Simulation summary

CuTi in Pmma by DFT-HSE06 (remark: doubtful: it relaxed to a cell whose proportions differ from the given one's by over 8%) → wavenumber of the lowest-lying optical phonon at the Brillouin zone centre (negative if imaginary) 62.81 cm-1